Calculated properties

HSE06 run on HfNb2TaC4 (Pmmm), on the lattice of TiNb2TaC4 finished: calculated energy band gap = 0.00 eV
HSE06 run on tetragonal ScSbSe (P4/nmm), uniaxial strain ∥ [001]: +3% finished: calculated energy band gap = 0.00 eV
DD-r2SCANH run on 4H-ZnS (P63mc), +1% uniaxial strain along [0001], other dimensions held (remark: doubtful: the result may owe much to the strain of another method's geometry) finished: calculated energy band gap = 3.67 eV; vs measured: unstrained ZnS (4H, P63mc): band gap = 3.85 eV
HISS run on monoclinic Cd2Sn2As2BiSb (C2), pressurized to 2 GPa finished: calculated energy band gap = 0.36 eV
r2SCANh run on orthorhombic AgBaAsO4 (Cmcm) finished: calculated energy band gap = 2.89 eV
HISS run on AcCuF6 (C2/m) finished: calculated energy band gap = 4.92 eV
vdW-DF3-opt2 run on orthorhombic AlCuTi (Immm) finished: calculated energy band gap = 0.00 eV
r²SCAN run on orthorhombic WSi5C6 (C222) finished: calculated energy band gap = 0.00 eV